crystal & symmetry & functional & result \\
\hline
LuNO5H2 & No. 4 & r2SCAN+rVV10 & intralayer electron effective mass 7.6 m_e; electron effective mass for density of states calculations 16 m_e; effective density of states for electrons at T = 300 K 1.6e+21 per cm³; energy distance from the lowest conduction band to the next 0.00 eV; hole effective mass m_h* 9.8 m_e; in-plane m_h* 7.6 m_e \\
ZrSrBr6 & No. 12 & r2SCAN+rVV10 & intralayer electron effective mass 2.0 m_e; electron effective mass for density of states calculations 2.9 m_e; effective density of states for electrons at T = 300 K 1.2e+20 per cm³; energy distance from the lowest conduction band to the next 0.07 eV; hole effective mass m_h* 3.9 m_e; in-plane m_h* 4.4 m_e \\
C2H10Ce2F10N2 & No. 15 & r2SCAN+rVV10 & intralayer electron effective mass 46 m_e; electron effective mass for density of states calculations 39 m_e; effective density of states for electrons at T = 300 K 6.1e+21 per cm³; energy distance from the lowest conduction band to the next 0.00 eV; hole effective mass m_h* 15 m_e; in-plane m_h* 16 m_e \\
SnMnCl4 & No. 31 & r2SCAN+U+rVV10 & intralayer electron effective mass 0.51 m_e; electron effective mass for density of states calculations 0.53 m_e; effective density of states for electrons at T = 300 K 9.6e+18 per cm³; energy separation to the next conduction band of the same spin 0.53 eV; hole effective mass m_h* 2.8 m_e; in-plane m_h* 2.2 m_e \\
YPSe3S & No. 2 & r2SCAN+rVV10 & intralayer electron effective mass 0.67 m_e; electron effective mass for density of states calculations 1.5 m_e; effective density of states for electrons at T = 300 K 4.6e+19 per cm³; energy distance from the lowest conduction band to the next 0.47 eV; hole effective mass m_h* 1.3 m_e; in-plane m_h* 1.3 m_e \\
Sn2TeSe6 & No. 12 & r2SCAN+rVV10 & intralayer electron effective mass 0.32 m_e; electron effective mass for density of states calculations 0.72 m_e; effective density of states for electrons at T = 300 K 1.5e+19 per cm³; energy distance from the lowest conduction band to the next 0.26 eV; hole effective mass m_h* 0.55 m_e; in-plane m_h* 0.44 m_e \\
GaAlF4 & C2/m & r2SCAN+rVV10 & intralayer electron effective mass 0.54 m_e; electron effective mass for density of states calculations 1.1 m_e; effective density of states for electrons at T = 300 K 2.8e+19 per cm³; energy distance from the lowest conduction band to the next 0.20 eV; hole effective mass m_h* 4.6 m_e; in-plane m_h* 3.1 m_e \\
PaHoS4 & No. 10 & r2SCAN+rVV10 & intralayer electron effective mass 3.8 m_e; electron effective mass for density of states calculations 8.4 m_e; effective density of states for electrons at T = 300 K 6.1e+20 per cm³; energy distance from the lowest conduction band to the next 0.01 eV; hole effective mass m_h* 1.0 m_e; in-plane m_h* 0.87 m_e \\
CrSe3 & No. 14 & r2SCAN+rVV10 & intralayer electron effective mass 0.54 m_e; electron effective mass for density of states calculations 2.2 m_e; effective density of states for electrons at T = 300 K 8.4e+19 per cm³; energy separation to the next conduction band of the same spin 0.07 eV; hole effective mass m_h* 1.5 m_e; in-plane m_h* 1.2 m_e \\
C2H3CuN4 & No. 14 & r2SCAN+rVV10 & intralayer electron effective mass 4.0 m_e; electron effective mass for density of states calculations 4.8 m_e; effective density of states for electrons at T = 300 K 2.7e+20 per cm³; energy distance from the lowest conduction band to the next 0.00 eV; hole effective mass m_h* 3.8 m_e; in-plane m_h* 2.6 m_e \\
Au2F5 & No. 15 & DFT (r2SCAN) & intralayer electron effective mass 0.71 m_e; electron effective mass for density of states calculations 4.5 m_e; effective density of states for electrons at T = 300 K 2.4e+20 per cm³; energy separation to the next conduction band of the same spin 0.00 eV; hole effective mass m_h* 3.2 m_e; in-plane m_h* 4.0 m_e \\
CdHgCl4 & No. 12 & r2SCAN+rVV10 & intralayer electron effective mass 0.41 m_e; electron effective mass for density of states calculations 0.43 m_e; effective density of states for electrons at T = 300 K 7.1e+18 per cm³; energy distance from the lowest conduction band to the next 1.69 eV; hole effective mass m_h* 2.0 m_e; in-plane m_h* 1.7 m_e \\
CuPb2O2BrCl & No. 8 & r2SCAN+rVV10 & intralayer electron effective mass 1.6 m_e; electron effective mass for density of states calculations 2.2 m_e; effective density of states for electrons at T = 300 K 7.9e+19 per cm³; energy separation to the next conduction band of the same spin 2.45 eV; hole effective mass m_h* 1.5 m_e; in-plane m_h* 1.4 m_e \\
C4H2KN3O & No. 14 & r2SCAN+rVV10 & intralayer electron effective mass 6.0 m_e; electron effective mass for density of states calculations 9.4 m_e; effective density of states for electrons at T = 300 K 7.2e+20 per cm³; energy distance from the lowest conduction band to the next 0.00 eV; hole effective mass m_h* 35 m_e; in-plane m_h* 26 m_e \\
Mn5CdBr12 & No. 12 & r2SCAN+U+rVV10 & intralayer electron effective mass 1.2 m_e; electron effective mass for density of states calculations 2.5 m_e; effective density of states for electrons at T = 300 K 9.8e+19 per cm³; energy separation to the next conduction band of the same spin 0.17 eV; opposite-spin CB edge relative to the overall CB minimum 0.06 eV; hole effective mass m_h* 2.5 m_e \\
HfMn2Se6 & No. 12 & r2SCAN+rVV10 & intralayer electron effective mass 1.6 m_e; electron effective mass for density of states calculations 7.7 m_e; effective density of states for electrons at T = 300 K 5.4e+20 per cm³; energy separation to the next conduction band of the same spin 0.00 eV; hole effective mass m_h* 0.57 m_e; in-plane m_h* 0.57 m_e \\